TaTiSi in #129 by mBEEF → density of states within about 0.2 eV of the Fermi energy 0.494 states/eV per atom
TaMn2Ga in #123, +3.6% biaxial strain parallel to (001), zero out-of-plane strain by DFT-r2SCAN → density of states within about 0.2 eV of the Fermi energy 0.604 states/eV per atom, Fermi-surface average of v_F 3.532 10⁵ m/s, near-E_F spin polarization 21.90 %
Nb2CoCu in #139, under uniaxial strain of +3% in the [110] direction by SG4 → density of states within about 0.2 eV of the Fermi energy 0.990 states/eV per atom
Ti2Ag3 in #139, at p = 5 GPa by rMS-RPBEl → density of states within about 0.2 eV of the Fermi energy 0.647 states/eV per atom, near-E_F spin polarization 4.71 %, largest atomic spin magnetic moment 0.775 μB